First-principles data

r²SCAN gives TiFeGdPbO₆ (space group Pc) a V/N of 11.9 Å³/atom.
r2SCAN+U predicts that Ti₂CoCaO₆ (space group P4₂/nmc) (remark: the magnetic order is undecided) has a largest local moment of 2.56 μ_B, a magnetization of 0.00 T and an energy gain of the FM state over the most stable alternative spin configuration of 0.0 meV per magnetic atom.
r²SCAN gives Ti3WO (space group P4/mmm) a bulk modulus of 170 GPa.
HSE06 predicts that ZrCa₆O₈ (space group Fm-3m) has a theoretical energy band gap of 5.76 eV.